Computed values

gaseous GaF3, name: gallium trifluoride by binary-encounter-Bethe (BEB) theory on Hartree-Fock orbitals with an ωB97M-V threshold (remark: not checked against measurements; its ionization threshold is unsure) -> total electron impact ionisation cross-section at 15 eV 0.00338 Å², total electron impact ionisation cross-section at 20 eV 0.505 Å², total electron impact ionisation cross-section at 30 eV 2.10 Å², total electron impact ionisation cross-section at 50 eV 3.95 Å², total electron impact ionisation cross-section at 70 eV 4.85 Å², total electron impact ionisation cross-section at 100 eV 5.35 Å²
gaseous SiF3(OSiH3), name: trifluoro(siloxy)silane by binary-encounter-Bethe (BEB) theory on Hartree-Fock orbitals with an ωB97M-V threshold (remark: not checked against measurements) -> total electron impact ionisation cross-section at 15 eV 0.518 Å², total electron impact ionisation cross-section at 20 eV 1.77 Å², total electron impact ionisation cross-section at 30 eV 4.91 Å², total electron impact ionisation cross-section at 50 eV 8.04 Å², total electron impact ionisation cross-section at 70 eV 9.18 Å², total electron impact ionisation cross-section at 100 eV 9.51 Å²
gaseous CH4, name: methane by binary-encounter-Bethe (BEB) theory on Hartree-Fock orbitals with an ωB97M-V threshold (remark: not checked against measurements) -> total electron impact ionisation cross-section at 15 eV 0.157 Å², total electron impact ionisation cross-section at 20 eV 1.08 Å², total electron impact ionisation cross-section at 30 eV 2.34 Å², total electron impact ionisation cross-section at 50 eV 3.36 Å², total electron impact ionisation cross-section at 70 eV 3.57 Å², total electron impact ionisation cross-section at 100 eV 3.46 Å²
gaseous ClO3F, name: fluorotrioxochlorine by binary-encounter-Bethe (BEB) theory on Hartree-Fock orbitals with an ωB97M-V threshold (remark: not checked against measurements) -> total electron impact ionisation cross-section at 15 eV 0.0763 Å², total electron impact ionisation cross-section at 20 eV 0.647 Å², total electron impact ionisation cross-section at 30 eV 2.50 Å², total electron impact ionisation cross-section at 50 eV 4.82 Å², total electron impact ionisation cross-section at 70 eV 5.86 Å², total electron impact ionisation cross-section at 100 eV 6.37 Å²
gaseous TiF2(OH)2, name: difluorodihydroxotitanium by binary-encounter-Bethe (BEB) theory on Hartree-Fock orbitals with an ωB97M-V threshold (remark: not checked against measurements; Hartree-Fock's electronic state may differ from DFT's) -> total electron impact ionisation cross-section at 15 eV 0.261 Å², total electron impact ionisation cross-section at 20 eV 1.34 Å², total electron impact ionisation cross-section at 30 eV 3.90 Å², total electron impact ionisation cross-section at 50 eV 6.53 Å², total electron impact ionisation cross-section at 70 eV 7.65 Å², total electron impact ionisation cross-section at 100 eV 8.16 Å²
gaseous SnF2(OH)2, name: difluorodihydroxotin by binary-encounter-Bethe (BEB) theory on Hartree-Fock orbitals with an ωB97M-V threshold (remark: not checked against measurements) -> total electron impact ionisation cross-section at 15 eV 0.229 Å², total electron impact ionisation cross-section at 20 eV 1.33 Å², total electron impact ionisation cross-section at 30 eV 3.92 Å², total electron impact ionisation cross-section at 50 eV 6.60 Å², total electron impact ionisation cross-section at 70 eV 7.67 Å², total electron impact ionisation cross-section at 100 eV 8.07 Å²
gaseous CH2FCHF2, name: 1,1,2-trifluoroethane by binary-encounter-Bethe (BEB) theory on Hartree-Fock orbitals with an ωB97M-V threshold (remark: not checked against measurements; its ionization threshold is unsure) -> total electron impact ionisation cross-section at 15 eV 0.128 Å², total electron impact ionisation cross-section at 20 eV 0.760 Å², total electron impact ionisation cross-section at 30 eV 2.82 Å², total electron impact ionisation cross-section at 50 eV 5.30 Å², total electron impact ionisation cross-section at 70 eV 6.36 Å², total electron impact ionisation cross-section at 100 eV 6.84 Å²
gaseous [GaF3]2, name: gallium trifluoride dimer by binary-encounter-Bethe (BEB) theory on Hartree-Fock orbitals with an ωB97M-V threshold (remark: not checked against measurements; its ionization threshold is unsure) -> total electron impact ionisation cross-section at 15 eV 0.00890 Å², total electron impact ionisation cross-section at 20 eV 0.662 Å², total electron impact ionisation cross-section at 30 eV 3.48 Å², total electron impact ionisation cross-section at 50 eV 6.99 Å², total electron impact ionisation cross-section at 70 eV 8.76 Å², total electron impact ionisation cross-section at 100 eV 9.79 Å²
gaseous [NbF5]2, name: niobium pentafluoride dimer by binary-encounter-Bethe (BEB) theory on Hartree-Fock orbitals with an ωB97M-V threshold (remark: not checked against measurements; its ionization threshold is unsure; Hartree-Fock's electronic state may differ from DFT's) -> total electron impact ionisation cross-section at 15 eV 0.00168 Å², total electron impact ionisation cross-section at 20 eV 0.760 Å², total electron impact ionisation cross-section at 30 eV 5.14 Å², total electron impact ionisation cross-section at 50 eV 10.5 Å², total electron impact ionisation cross-section at 70 eV 13.2 Å², total electron impact ionisation cross-section at 100 eV 14.8 Å²
gaseous F3NO, name: trifluoramine oxide by binary-encounter-Bethe (BEB) theory on Hartree-Fock orbitals with an ωB97M-V threshold (remark: not checked against measurements) -> total electron impact ionisation cross-section at 15 eV 0.0573 Å², total electron impact ionisation cross-section at 20 eV 0.439 Å², total electron impact ionisation cross-section at 30 eV 1.91 Å², total electron impact ionisation cross-section at 50 eV 3.92 Å², total electron impact ionisation cross-section at 70 eV 4.90 Å², total electron impact ionisation cross-section at 100 eV 5.45 Å²
gaseous AuF2, name: gold difluoride by binary-encounter-Bethe (BEB) theory on Hartree-Fock orbitals with an ωB97M-V threshold (remark: not checked against measurements; its ionization threshold is unsure; Hartree-Fock's electronic state may differ from DFT's) -> total electron impact ionisation cross-section at 15 eV 0.129 Å², total electron impact ionisation cross-section at 20 eV 1.06 Å², total electron impact ionisation cross-section at 30 eV 3.21 Å², total electron impact ionisation cross-section at 50 eV 5.39 Å², total electron impact ionisation cross-section at 70 eV 6.26 Å², total electron impact ionisation cross-section at 100 eV 6.64 Å²
gaseous AlOF2, name: difluorooxoaluminium by binary-encounter-Bethe (BEB) theory on Hartree-Fock orbitals with an ωB97M-V threshold (remark: not checked against measurements) -> total electron impact ionisation cross-section at 15 eV 0.0510 Å², total electron impact ionisation cross-section at 20 eV 0.577 Å², total electron impact ionisation cross-section at 30 eV 2.21 Å², total electron impact ionisation cross-section at 50 eV 3.99 Å², total electron impact ionisation cross-section at 70 eV 4.75 Å², total electron impact ionisation cross-section at 100 eV 5.09 Å²
gaseous PdF4, name: palladium tetrafluoride by binary-encounter-Bethe (BEB) theory on Hartree-Fock orbitals with an ωB97M-V threshold (remark: not checked against measurements; its ionization threshold is unsure; Hartree-Fock's electronic state may differ from DFT's) -> total electron impact ionisation cross-section at 15 eV 0.0268 Å², total electron impact ionisation cross-section at 20 eV 0.449 Å², total electron impact ionisation cross-section at 30 eV 2.55 Å², total electron impact ionisation cross-section at 50 eV 5.17 Å², total electron impact ionisation cross-section at 70 eV 6.40 Å², total electron impact ionisation cross-section at 100 eV 7.10 Å²
gaseous C2HF5, name: pentafluoroethane by binary-encounter-Bethe (BEB) theory on Hartree-Fock orbitals with an ωB97M-V threshold (remark: not checked against measurements; its ionization threshold is unsure) -> total electron impact ionisation cross-section at 15 eV 0.0672 Å², total electron impact ionisation cross-section at 20 eV 0.428 Å², total electron impact ionisation cross-section at 30 eV 2.52 Å², total electron impact ionisation cross-section at 50 eV 5.39 Å², total electron impact ionisation cross-section at 70 eV 6.77 Å², total electron impact ionisation cross-section at 100 eV 7.55 Å²
gaseous CHF2Cl, name: chlorodifluoromethane by binary-encounter-Bethe (BEB) theory on Hartree-Fock orbitals with an ωB97M-V threshold (remark: not checked against measurements) -> total electron impact ionisation cross-section at 15 eV 0.342 Å², total electron impact ionisation cross-section at 20 eV 1.34 Å², total electron impact ionisation cross-section at 30 eV 3.36 Å², total electron impact ionisation cross-section at 50 eV 5.52 Å², total electron impact ionisation cross-section at 70 eV 6.30 Å², total electron impact ionisation cross-section at 100 eV 6.52 Å²
gaseous TeOF4, name: tetrafluorooxotellurium by binary-encounter-Bethe (BEB) theory on Hartree-Fock orbitals with an ωB97M-V threshold (remark: not checked against measurements) -> total electron impact ionisation cross-section at 15 eV 0.229 Å², total electron impact ionisation cross-section at 20 eV 0.890 Å², total electron impact ionisation cross-section at 30 eV 3.26 Å², total electron impact ionisation cross-section at 50 eV 6.09 Å², total electron impact ionisation cross-section at 70 eV 7.36 Å², total electron impact ionisation cross-section at 100 eV 7.98 Å²
gaseous OF, name: oxygen monofluoride by binary-encounter-Bethe (BEB) theory on Hartree-Fock orbitals with an ωB97M-V threshold (remark: not checked against measurements) -> total electron impact ionisation cross-section at 15 eV 0.0382 Å², total electron impact ionisation cross-section at 20 eV 0.216 Å², total electron impact ionisation cross-section at 30 eV 0.898 Å², total electron impact ionisation cross-section at 50 eV 1.77 Å², total electron impact ionisation cross-section at 70 eV 2.18 Å², total electron impact ionisation cross-section at 100 eV 2.40 Å²
gaseous MoF5Cl, name: chloropentafluoromolybdenum by binary-encounter-Bethe (BEB) theory on Hartree-Fock orbitals with an ωB97M-V threshold (remark: not checked against measurements; Hartree-Fock's electronic state may differ from DFT's) -> total electron impact ionisation cross-section at 15 eV 0.329 Å², total electron impact ionisation cross-section at 20 eV 1.35 Å², total electron impact ionisation cross-section at 30 eV 4.50 Å², total electron impact ionisation cross-section at 50 eV 8.08 Å², total electron impact ionisation cross-section at 70 eV 9.59 Å², total electron impact ionisation cross-section at 100 eV 10.3 Å²
gaseous TaOF3, name: trifluorooxotantalum by binary-encounter-Bethe (BEB) theory on Hartree-Fock orbitals with an ωB97M-V threshold (remark: not checked against measurements; Hartree-Fock's electronic state may differ from DFT's) -> total electron impact ionisation cross-section at 15 eV 0.242 Å², total electron impact ionisation cross-section at 20 eV 1.02 Å², total electron impact ionisation cross-section at 30 eV 3.30 Å², total electron impact ionisation cross-section at 50 eV 5.75 Å², total electron impact ionisation cross-section at 70 eV 6.86 Å², total electron impact ionisation cross-section at 100 eV 7.40 Å²
gaseous TiOF2, name: difluorooxotitanium by binary-encounter-Bethe (BEB) theory on Hartree-Fock orbitals with an ωB97M-V threshold (remark: not checked against measurements; its ionization threshold is unsure; Hartree-Fock's electronic state may differ from DFT's) -> total electron impact ionisation cross-section at 15 eV 0.183 Å², total electron impact ionisation cross-section at 20 eV 1.02 Å², total electron impact ionisation cross-section at 30 eV 2.90 Å², total electron impact ionisation cross-section at 50 eV 4.84 Å², total electron impact ionisation cross-section at 70 eV 5.69 Å², total electron impact ionisation cross-section at 100 eV 6.11 Å²
gaseous c-C3F6O, name: hexafluoropropylene oxide by binary-encounter-Bethe (BEB) theory on Hartree-Fock orbitals with an ωB97M-V threshold (remark: not checked against measurements) -> total electron impact ionisation cross-section at 15 eV 0.108 Å², total electron impact ionisation cross-section at 20 eV 0.613 Å², total electron impact ionisation cross-section at 30 eV 3.37 Å², total electron impact ionisation cross-section at 50 eV 7.24 Å², total electron impact ionisation cross-section at 70 eV 9.12 Å², total electron impact ionisation cross-section at 100 eV 10.2 Å²
gaseous HOF, name: hypofluorous acid by binary-encounter-Bethe (BEB) theory on Hartree-Fock orbitals with an ωB97M-V threshold (remark: not checked against measurements) -> total electron impact ionisation cross-section at 15 eV 0.0850 Å², total electron impact ionisation cross-section at 20 eV 0.382 Å², total electron impact ionisation cross-section at 30 eV 1.28 Å², total electron impact ionisation cross-section at 50 eV 2.30 Å², total electron impact ionisation cross-section at 70 eV 2.76 Å², total electron impact ionisation cross-section at 100 eV 2.98 Å²
gaseous SO2H2, name: dihydridodioxosulfur by binary-encounter-Bethe (BEB) theory on Hartree-Fock orbitals with an ωB97M-V threshold (remark: not checked against measurements) -> total electron impact ionisation cross-section at 15 eV 0.265 Å², total electron impact ionisation cross-section at 20 eV 1.20 Å², total electron impact ionisation cross-section at 30 eV 3.06 Å², total electron impact ionisation cross-section at 50 eV 4.97 Å², total electron impact ionisation cross-section at 70 eV 5.65 Å², total electron impact ionisation cross-section at 100 eV 5.82 Å²
gaseous TaF2Cl3, name: trichlorodifluorotantalum by binary-encounter-Bethe (BEB) theory on Hartree-Fock orbitals with an ωB97M-V threshold (remark: not checked against measurements; Hartree-Fock's electronic state may differ from DFT's) -> total electron impact ionisation cross-section at 15 eV 0.584 Å², total electron impact ionisation cross-section at 20 eV 3.28 Å², total electron impact ionisation cross-section at 30 eV 7.79 Å², total electron impact ionisation cross-section at 50 eV 11.9 Å², total electron impact ionisation cross-section at 70 eV 13.1 Å², total electron impact ionisation cross-section at 100 eV 13.2 Å²